a-InZnO (In:Zn = 5:1), O atom (bonded to 4 In; 2.98 Å from the defect) at interstitial H (charge -1; as a hydroxyl; nearest metals Zn at 2.4 Å, In at 2.6 Å, In at 2.9 Å, In at 3.0 Å and In at 3.0 Å)
functional: HSE06 on r2SCAN geometries
remark: such values missed their lab check; a learned potential made the glass; the structure isn't a minimum in HSE06; it may ionize in a larger cell; metals trap two of the electrons, and in HSE06 such forms are almost never as stable as charge +1; includes a lasting rearrangement of the glass
¹⁷O quadrupolar coupling constant C_Q: -1.39 MHz

Al(CH₃)₂ClF(ads) → Al(CH₃)ClF(ads) + CH₃(ads) on mixed-terminated (Al/Ru) RuAl(110)
functional: rev-vdW-DF2
remark: the barrier may be too low, as DFT didn't follow the whole path
TS Al···C distance (bond cleavage): 3.25 Å
magnitude of the imaginary vibrational wavenumber at the saddle point, slab kept rigid: 53 cm^-1
net Bader charge of the adsorbate at the transition state: -0.78 e
ΔE_ZPE‡ for the forward reaction: -0.04 eV

aluminum nitride, manganese-on-aluminum substitution, charge -1, spin 5/2, about C3v symmetry, nucleus: N with 3 Al at 1.84 to 1.85 Å and 1 Mn at 2.06 Å, 2.06 Å from the atom with the most spin, mean of 3 alike
functional: DFT-HSE06
p-projected spin magnetization within the atom's PAW sphere: 0.022 electrons

zinc-blende boron phosphide, gadolinium-on-boron substitution
functional: DFT-HSE06
highest stable charge state: 1 e
lower end of the stable charge-state range: 0.00 e

H/Si(100)-(2×1) with H-Si-Si-H dimers, etch step Br2(g) → Br (on a further Si) + Br (on a further Si), with the surface's Si-Si parted, and Si-H formed (the first reaction of Br2 near the Si-Si back bond of (*Si)SiBr3; once the site has reacted with 2 HBr), 1.18 nm² cell
functional: rev-vdW-DF2//r2SCAN+rVV10
remark: r2SCAN+rVV10 missed its lab check on barriers; another bond may react more easily
activation barrier relative to the adsorbed reactants: 0.94 eV
transition-state energy relative to the separated reactants: 0.53 eV
Ea (reverse): 1.28 eV
overall energy barrier (largest rise from any state to a later one): 0.94 eV

OH-terminated α-cristobalite SiO₂(101) with 4.9 single Si-OH groups per nm², band of the O-H stretch of hydrogen-bonded OH bonded to Si (the lower in wavenumber of 2 such; one mode per cell) at the reacting site after the step O-SiMe3* + SiH(NMe2)3 → O-SiH(NMe2)2* + SiMe3(NMe2) (earlier: SiMe3(NMe2) binds at O-H and loses NMe2 as HNMe2), 1.6 nm² cell
functional: DFT-PBEsol
remark: not checked against measurements; the product may have lower forms
per-cell infrared absorption intensity for light polarized normal to the surface: 840 km/mol

m-HfO₂(010) with TiN(001) top and bottom electrodes and 7.5 additional O atoms per nm², C on O's site (1.0 Å outside the electrode's outer plane; nearest its centre are C at 0.0 Å, O at 1.4 Å and N at 1.4 Å) in a stack
functional: PBEsol on r2SCAN geometries
remark: atoms' shifts narrowly missed their lab check; one small model of the interface; includes a wider rearrangement of the stack; atoms move off their sites
defect-induced initial-state O 1s core-level shift for one atom 3.2 Å from the defect center: 0.20 eV
defect-induced initial-state O 1s core-level shift for one atom 3.3 Å from the defect center: 0.10 eV
defect-induced initial-state Ti 2p core-level shift for one atom 3.4 Å from the defect center: 0.06 eV
defect-induced initial-state N 1s core-level shift for one atom 3.4 Å from the defect center: 0.26 eV

a-InZnO (In:Zn = 1:1), O atom (of a hydroxyl; neighbours In at 2.07 Å (which has 5 O), In at 2.30 Å (6 O), In at 2.47 Å (6 O); H at 1.010 Å; 1.01 Å from the defect) at interstitial H (charge +1; as a hydroxyl; nearest metals In at 2.6 Å, Zn at 2.6 Å, In at 2.6 Å, In at 2.7 Å and In at 3.2 Å), 1 eV broadening, energy scale calibrated to ZnO's measured peak
functional: r2SCAN with half a core hole
remark: not checked against measurements; a learned potential made the glass
oxygen K-edge photoabsorption cross section at peak 1 of 2: 0.84 Mb
O K-edge absorption cross section at the 2nd of 2 peaks: 1.27 Mb

slab of Ge(111) whose top-layer atoms are each capped with one H, etch step (*Ge)GeH2F + H2O(g) → *GeH + GeH2F(OH)(g) (H2O breaking the last Ge-Ge back bond), 1.25 nm² cell
functional: r2SCAN+rVV10
remark: not checked against measurements
reactant adsorption energy (negative if bound): -0.36 eV
reaction energy from separated reactants to separated products: 0.27 eV
energy of reaction from infinitely separated reactants to surface-bound products prior to desorption: 0.10 eV
desorption energy E_des of the volatile product: 0.17 eV

a Ge dangling bond (backed by three Si) near the interface of SiO2 on relaxed Si0.75Ge0.25(001), 0.5 Å into the Si0.75Ge0.25 from interface 2, total charge +1, reaction: Ge-H + H in a bond of the channel → bare Ge + H2
functional: HISS
remark: one path at one site in one model; may include a change elsewhere in the stack; the reactants have a lower arrangement; the same calculation in HSE06 missed its lab check
EIS relative to isolated DB⁰ + H₂(g) + h⁺ at the Si₀.₇₅Ge₀.₂₅ VBM: -0.72 eV

MgZnO₂ in Pmc2₁, gold-on-zinc substitution, an ordered alloy
functional: DD-RSH-CAM
dNN(Au–O) at q = +3: 1.95 Å
off-centre displacement of the Au atom at charge +3: 1.14 Å
dNN(Au–O) at q = +2: 1.98 Å
off-centre displacement of the Au atom at charge +2: 0.46 Å
dNN(Au–O) at q = +1: 2.01 Å
off-centre displacement of the Au atom at charge +1: 0.44 Å

interstitial H at the Σ5 (310)[001] symmetric tilt grain boundary in rock-salt TiN, most stable site, one solute atom per 0.57 nm²
functional: DFT-r2SCAN
nearest Ti neighbor distance of the H solute: 1.73 Å
nearest N neighbor distance of the H solute: 2.10 Å
net Bader charge of the H solute: -0.57 e
volume of the Voronoi polyhedron around the H solute: 9.2 Å^3

gallium arsenide, platinum-on-gallium substitution, charge 0, spin 3/2, about Td symmetry, nucleus: As with 1 Pt at 2.44 Å and 3 Ga at 2.45 to 2.46 Å, 2.44 Å from the atom with the most spin, mean of 4 alike
functional: r2SCAN on HSE06 geometries
remark: the ground state is unsure; the isotropic part lacks core polarization; in a test radical the isotropic part was over 25% off the all-electron value
Fermi contact hyperfine constant of ⁷⁵As: 65.3 MHz
axial component T of the As-75 hyperfine tensor (A∥ = a_iso + 2T): 20.8 MHz

Pd₂Al₃ in P-3m1, unsupported (11-20) film with a thickness of 1.05 nm, made, 5 atomic layers, 300 K, current along [0001]
functional: DFT-r2SCAN
remark: not checked against measurements
ballistic conductance per unit width for a Fermi level shift of -0.2 eV: 8.01 G₀/nm
ballistic conductance per unit width for a Fermi level shift of -0.1 eV: 7.21 G₀/nm
ballistic conductance per unit width for a Fermi level shift of +0.1 eV: 6.03 G₀/nm
ballistic conductance per unit width for a Fermi level shift of +0.2 eV: 5.92 G₀/nm

amorphous In-Ga-Zn oxide (In:Ga:Zn = 2:1:1), Zn atom (neighbours O at 1.88, 2.05, 2.07 and 2.41 Å; H at 1.80 Å; nearest metal In at 2.83 Å; 1.8 Å from the defect) at an O vacancy holding one H (charge -1; as H on metal; the missing O was bonded to 1 Ga and 2 Zn; nearest metals Zn at 1.6 Å, Ga at 1.6 Å, Zn at 2.6 Å, Zn at 2.7 Å and Zn at 3.4 Å)
functional: LAK ΔSCF on r2SCAN geometries
remark: not checked against measurements; a learned potential made the glass; it may ionize in a larger cell; metals trap two of the electrons, and in HSE06 such forms are almost never as stable as charge +1; without the cell's charged background, about 0.2 eV higher per unit of positive charge
Zn 2p core-level shift (CLS) from the mean Zn binding energy in the pristine film: -0.16 eV

a-InGaO (In:Ga = 1:5), O atom (bonded to 3 Ga; 2.87 Å from the defect) at interstitial H (charge -1; as H on metal; nearest metals Ga at 1.6 Å, Ga at 2.3 Å, Ga at 2.4 Å, Ga at 2.9 Å and In at 3.2 Å)
functional: DFT-r2SCAN
remark: not checked against measurements; a learned potential made the glass; usually not the lowest form at this charge; without the cell's charged background, about 0.2 eV higher per unit of positive charge; with the core hole its sign may differ
O 1s BE shift (initial state only) vs. mean O BE of the defect-free film: -0.36 eV
initial-state oxygen 1s core-electron binding energy minus that of the same atom without the defect: -0.16 eV